{"compound": "CuAu-ordered AlAs₂Ga", "space_group": "P-4m2, tetragonal", "system": "erbium replacing aluminum, an ordered alloy", "method": "DD-RSH-CAM", "closest erbium–arsenic distance, charge state 0 [Å]": 2.70, "displacement of Er from the lattice site in charge state 0 [Å]": 0.03}